{"compound": "CaMgGe", "space_group": "Pnma, No. 62", "system": "v_Mg center", "method": "r²SCAN with HSE06 band edges", "acceptor ionization energy (−/0) [eV]": 0.01, "(−/0) thermodynamic transition level below the conduction band edge [eV]": 0.28, "(2−/−) thermodynamic transition level above the valence band edge [eV]": 0.02, "(2−/−) thermodynamic transition level below the conduction band edge [eV]": 0.27}
{"compound": "LuTiO3I", "space_group": "C2/m, No. 12", "method": "r²SCAN+rVV10", "calculated band gap energy Eg of the free-standing monolayer [eV]": 1.96, "calculated minimum direct band gap of the monolayer [eV]": 2.06, "calculated monolayer band gap with spin-orbit coupling [eV]": 1.88}